First-principles data

monoclinic ZrO2 (P2_1/c), Si_{Zr}-Ti_{Zr} complex, charge +1, spin 1/2, about C1 symmetry, nucleus: Ti with 6 O at 1.81 to 2.29 Å, part of the defect, 4.85 Å from the atom with the most spin
functional: DD-PBE0 on HSE06 geometries
remark: not checked against measurements; a lower, rearranged state exists
quadrupole coupling eQVzz/h of ⁴⁷Ti: 33.7 MHz